Crystal; Space group; Functional; Result
monoclinic Pb2SnMgTe4; C2/m; PBEsol; electron effective mass 0.19 m_e
tetragonal BeCd3S4; I-42m; LDA; electron effective mass 0.16 m_e
AlB2N2P; P3m1; RPA@r2SCAN; formation energy -0.69 eV/atom
orthorhombic Mn5Ir; Amm2; r2SCAN; formation energy 0.36 eV/atom